DFT results

| Formula | Symmetry | System | Functional | Remark | Result |
|---|---|---|---|---|---|
| tetragonal AlWCo6 | P4/mmm, #123 | - | DFT (PBEsol) | - | net magnetic moment μ 0.10 μB per atom |
| monoclinic Sn3GeTe8 | P2/m, #10 | - | DFT (PBE) | doubtful: it includes the strain energy of another functional's geometry | formation energy from the elements -0.07 eV per atom |
| orthorhombic Nb2CN | Imma, #74 | -0.5% strain applied along the [100] axis | DFT (PBE) | - | DOS near E_F (about ±0.4 eV) 0.430 states/eV per atom; E(ε) − E(0) 0.242 meV/atom; σ (uniaxial, tension positive) -2.446 GPa |
| rhombohedral Sc4IrPtGa2 | R-3m, #166 | biaxially strained by +0.8% in the (0001) plane | DFT (PBEsol) | - | DOS near E_F (about ±0.2 eV) 0.492 states/eV per atom; E(ε) − E(0) 1.333 meV/atom; mean in-plane stress σ_∥ (positive = tensile) 1.747 GPa |
| cubic Ti3Sn | Pm-3m, #221 | - | PET-OMat-S (machine-learned potential) | - | mean atomic volume 18.0 Å3/atom |
| monoclinic Zn3SiGe2N6 | C2/m, #12 | - | DFT (PBEsol) | - | mean atomic volume 9.2 Å3/atom |
| HfZrCrN3 | I4mm | - | DFT (PBEsol) | - | formation energy from the elements -1.48 eV per atom |
| cubic WFe2Al | Fm-3m, #225 | - | DFT (PBE) | not the ground state | formation energy from the elements -0.19 eV per atom |
| rhombohedral In2Ga2P3As | R3m, #160 | +1% strain applied along the [0001] axis | DFT-LDA | - | mean atomic volume 23.3 Å3/atom |
| trigonal Au5CuSn6 | P-3m1, #164 | biaxially strained by +1.6% in the (0001) plane | r2SCAN meta-GGA | - | ε_⊥ (normal to the (0001) plane) -0.935 % |
| cubic MnFeAuAl | F-43m, #216 | - | RPBE | - | average Fermi velocity 4.793 10⁵ m/s; largest local spin magnetic moment μ_spin 3.276 Bohr magnetons |
| cubic NdRh3C | Pm-3m, #221 | biaxially strained by -0.75% in the (001) plane | r2SCAN meta-GGA | doubtful | DOS near E_F (about ±0.2 eV) 0.151 states/eV per atom |